First-principles data

According to DFT-PBEsol, the (100) surface of Mg2SnSiN4 (I-4) (7.1 Å film) has an average nearest-neighbor distance of 1.855 Å, a slab thickness d between the centres of the outermost atoms of 6.360 Å and a minimum interatomic distance of 1.711 Å.

According to DFT-PBEsol, the (11-20) CuPt-ordered GaP0.5As0.5 surface (No. 160) (3.9 Å film) has an average nearest-neighbor distance of 2.322 Å, a slab thickness d between the centres of the outermost atoms of 2.587 Å and a minimum interatomic distance of 2.285 Å.

At the DFT (LDA) level, the (110) surface plane of RbBr (rubidium bromide) (No. 221) (11.2 Å film) shows an average nearest-neighbor distance of 3.410 Å, a slab thickness d between the centres of the outermost atoms of 8.430 Å and a minimum interatomic distance of 3.393 Å.

At the DFT-PBEsol level, the (110) surface of β-HgS (F-43m) (6.3 Å film) shows an average nearest-neighbor distance of 2.490 Å, a slab thickness d between the centres of the outermost atoms of 4.459 Å and a minimum interatomic distance of 2.464 Å.

At the DFT-PBE level, the (100) TlSe-type indium monotelluride surface (4.3 Å film) shows an average nearest-neighbor distance of 3.034 Å, a slab thickness d between the centres of the outermost atoms of 2.971 Å and a minimum interatomic distance of 2.863 Å.

According to DFT-PBE, the (010) Si2VY surface (No. 26) (10.8 Å film) has an average nearest-neighbor distance of 2.534 Å, a slab thickness d between the centres of the outermost atoms of 9.620 Å and a minimum interatomic distance of 2.380 Å.

According to DFT-r2SCAN, the (11-20) wurtzite cadmium selenide surface (4.3 Å film) has an average nearest-neighbor distance of 2.582 Å, a slab thickness d between the centres of the outermost atoms of 2.581 Å and a minimum interatomic distance of 2.582 Å.

At the DFT-PBEsol level, the (11-20) HgMg3STe3 surface (No. 156) (11.1 Å film) shows an average nearest-neighbor distance of 2.625 Å, a slab thickness d between the centres of the outermost atoms of 9.752 Å and a minimum interatomic distance of 2.346 Å.